Simulation summary

formula; space group; functional; density ρ [g/cm³]; E_hull (compound itself excluded from the hull) [meV atom⁻¹]; crystal binding energy relative to isolated atoms [eV/atom]; density of states at the Fermi energy [per eV per atom]
Li3ScNi2; P4/mmm; r²SCAN; 3.30; 156; 3.10; 0.46